Formula	Space group	Method	Result	measured
C14H26N2O10	P1, #1	r²SCAN+rVV10	pressure derivative of the band gap -110 meV/GPa; calculated dE_g/d ln V 1.78 eV; calculated logarithmic volume derivative of the minimum direct bandgap 1.47 eV; hydrostatic bulk modulus 16.3 GPa	-
Ni2TiO4	Fd-3m	r²SCAN+U	pressure derivative of the band gap -4.6 meV/GPa; calculated dE_g/d ln V 0.91 eV; calculated logarithmic volume derivative of the minimum direct bandgap 0.42 eV; d(log moment)/d(log volume) 0.00; hydrostatic bulk modulus 196 GPa	-
Ca2GaO6Sb	P2_1/c, #14	r²SCAN	pressure derivative of the band gap 60.1 meV/GPa; calculated dE_g/d ln V -10.5 eV; calculated logarithmic volume derivative of the minimum direct bandgap -11.0 eV; hydrostatic bulk modulus 175 GPa	-
As2Ba4Se	Fd-3m, #227	r²SCAN+rVV10	pressure derivative of the band gap -8.0 meV/GPa; calculated dE_g/d ln V 0.22 eV; calculated logarithmic volume derivative of the minimum direct bandgap 0.22 eV; hydrostatic bulk modulus 27.7 GPa	-
C12H10O2PbS2	P2_1/c, #14	r²SCAN+rVV10	pressure derivative of the band gap -16.6 meV/GPa; calculated dE_g/d ln V 0.39 eV; calculated logarithmic volume derivative of the minimum direct bandgap -2.18 eV; hydrostatic bulk modulus 23.5 GPa	-
AgScTe2	P-3m1, #164	r²SCAN+rVV10	pressure derivative of the band gap -56.1 meV/GPa; calculated dE_g/d ln V 3.36 eV; calculated logarithmic volume derivative of the minimum direct bandgap 1.63 eV; hydrostatic bulk modulus 59.9 GPa	-
Ta2VO6	P42/mnm	r²SCAN+U	pressure derivative of the band gap -11.7 meV/GPa; calculated dE_g/d ln V 2.41 eV; calculated logarithmic volume derivative of the minimum direct bandgap 2.25 eV; d(log moment)/d(log volume) 0.27; hydrostatic bulk modulus 206 GPa	-
BaMnP2S8	P-3, #147	r²SCAN	pressure derivative of the band gap -3.3 meV/GPa; calculated dE_g/d ln V 0.11 eV; calculated logarithmic volume derivative of the minimum direct bandgap -0.60 eV; d(log moment)/d(log volume) 0.68; hydrostatic bulk modulus 34.7 GPa	-
Nb3O7F	Cmmm	r²SCAN	pressure derivative of the band gap 9.5 meV/GPa; calculated dE_g/d ln V -2.23 eV; calculated logarithmic volume derivative of the minimum direct bandgap -3.26 eV; hydrostatic bulk modulus 235 GPa	-
C12H12N4O4Zn	P-1, #2	r²SCAN+rVV10	pressure derivative of the band gap -54.0 meV/GPa; calculated dE_g/d ln V 0.66 eV; calculated logarithmic volume derivative of the minimum direct bandgap 1.65 eV; hydrostatic bulk modulus 12.2 GPa	-
wurtzite BeTe	P63mc	r²SCAN	pressure derivative of the band gap -29.6 meV/GPa; calculated dE_g/d ln V 1.74 eV; calculated logarithmic volume derivative of the minimum direct bandgap -2.36 eV; hydrostatic bulk modulus 58.9 GPa	BeTe (F-43m): bulk modulus 66.8 GPa
tin(II) methylphosphonate	P2_1/c, #14	r²SCAN+rVV10	pressure derivative of the band gap -82.1 meV/GPa; calculated dE_g/d ln V 1.36 eV; calculated logarithmic volume derivative of the minimum direct bandgap 1.36 eV; hydrostatic bulk modulus 16.6 GPa	-
Ce5C2Cl9	P-1	r²SCAN+U	pressure derivative of the band gap -5.0 meV/GPa; calculated dE_g/d ln V 0.19 eV; calculated logarithmic volume derivative of the minimum direct bandgap -0.11 eV; hydrostatic bulk modulus 37.0 GPa	-
MnO4Pd	C2/m, #12	r²SCAN+U+rVV10	pressure derivative of the band gap -36.4 meV/GPa; calculated dE_g/d ln V 1.61 eV; calculated logarithmic volume derivative of the minimum direct bandgap 1.11 eV; d(log moment)/d(log volume) 0.13; hydrostatic bulk modulus 44.3 GPa	-
GaSeSi	R-3m, #166	r²SCAN+rVV10	pressure derivative of the band gap -27.2 meV/GPa; calculated dE_g/d ln V 0.95 eV; calculated logarithmic volume derivative of the minimum direct bandgap 0.95 eV; hydrostatic bulk modulus 35.1 GPa	-
As3KSn3	Pnma, #62	r²SCAN+rVV10	pressure derivative of the band gap -169 meV/GPa; calculated dE_g/d ln V 3.49 eV; calculated logarithmic volume derivative of the minimum direct bandgap 2.42 eV; hydrostatic bulk modulus 20.7 GPa	-